{"compound": "ordered In0.5Al0.5Te", "space_group": "I4/mcm", "method": "DFT-r2SCAN", "remark": "without LO-TO splitting", "top zone-centre optical mode [cm^-1]": 342}
{"compound": "Ru3AgCu2", "space_group": "P4/mmm", "method": "DFT-PBEsol", "remark": "without LO-TO splitting", "top zone-centre optical mode [cm^-1]": 254}
{"compound": "Sn3Ge2S10", "space_group": "P-3m1", "system": "-1.6% biaxial strain in the (0001) plane", "method": "r²SCAN+rVV10", "remark": "without LO-TO splitting", "top zone-centre optical mode [cm^-1]": 393}
{"compound": "Ta2VCo2Cu", "space_group": "C2/m", "method": "MACE-MPA-0 (machine-learned potential)", "remark": "without LO-TO splitting", "top zone-centre optical mode [cm^-1]": 311}